First-principles data

Within r2SCAN+rVV10, the (112) surface of Ca3Sn2Se5 [I4/mmm] is found to have a surface energy γ of 0.5 J m⁻².